Simulation summary

formula  space group  system  method  remark  surface energy σ [J m-2]
YSc₂N₃(100)  P2₁/m  5.6 Å thick  MACE-MPA-0 (machine-learned potential)  -  2.51
CrPd₄(001)  I4/m  7.7 Å thick  GGA-PBEsol  not the ground state  1.93
Ta₃W₄Mo(110)  P4/mmm  6.8 Å thick  PET-OMAD-S (machine-learned potential)  -  3.18
MgHgZn2Te4  P3m1  (11-20) surface, 4.4 Å film  PET-OMat-S+D3(BJ) (machine-learned potential)  -  0.33
Pd4AuIn  C2/m  (100) surface, 4.2 Å film  r²SCAN  -  1.61
SrS3  Aea2  (100) surface, 10.1 Å film  MS-B86bl  -  0.20
Mg₂Au₉(001)  C2/m  6.2 Å thick  r²SCAN  -  1.12
ThPt₂B₂C(100)  I4/mmm  7.6 Å thick  SOGGA  doubtful: it includes the strain energy of another functional's geometry  2.47